Calculated properties

We ran PBEsol+DMFT on a manganese-for-indium substitution (Mn(In)) in wolframite-type indium vanadate (space group P2/c) (site fraction 1/4) and found that its largest long-lived d-shell local moment in the paramagnetic state is 3.847 μ_B and its maximum short-time (τ = 0) d-shell moment is 3.942 μ_B.